{"compound": "atomic N adsorbed on amorphous SiO2 with 2.1 OSiMe3 and 2.1 OH per nm²", "system": "coverage of 0.69 × 10¹⁴ cm⁻²", "method": "r2SCAN+rVV10", "remark": "not checked against measurements; distant slab atoms move, so it may depend on the cell's size; one small patch, and a learned potential made the glass; the surface is metastable, as it has a lower form; at best metastable, as a reacted form is lower in r2SCAN+rVV10; a bond of the surface opens", "adsorption energy (negative if bound) [eV]": -1.16, "adsorption energy (against half a free N2 molecule) [eV]": 3.64}